DFT results

Q: What does HISS give for trigonal Li$_{3}$AcP$_{2}$ (space group No. 164)?
A: The bulk elastic modulus is 58 GPa.

Task: estimate the r2SCAN+rVV10 result for orthorhombic CoNi$_{2}$Te$_{2}$ (space group No. 72).
Answer: cell volume per atom 16 A^3/atom

Q: What does DFT (PBEsol) give for a neutral F interstitial in MgCd3SeTe3 (space group P3m1) (32-atom cell, from the pure elements)?
A: The ΔE$_{f}$ is -2.8 eV.

Q: What does rev-vdW-DF2 give for the neutral Pd vacancy in cubic PdGeTe (space group No. 198) (supercell of 24 atoms)?
A: The average DOS within approximately ±0.4 eV of the Fermi level is 0.352 states/eV per atom.